Computed values

compound; system; method; remark; result
slab model of the monoclinic HfO2 (-111) surface (P21/c, free-standing, 3 cation layers); F substituted for O at 2 F per O, 4 O replaced per 44 Å² on each face; one-shot HSE06 on r2SCAN+rVV10 orbitals and geometries; "not checked against measurements; the k-mesh can miss a band edge"; "ionization energy averaged over both surfaces 10.84 eV; electron affinity averaged over both surfaces 4.37 eV; calculated electronic band gap (counting any surface states) 6.47 eV"
slab model of the monoclinic ZrO2 (010) surface (P21/c, free-standing, 6 cation layers); 1×2 in-plane supercell, unpassivated; one-shot HSE06 on r2SCAN+rVV10 orbitals and geometries; "this method missed its lab check; the k-mesh can miss a band edge"; average bulk-referenced IP of the two surfaces 8.82 eV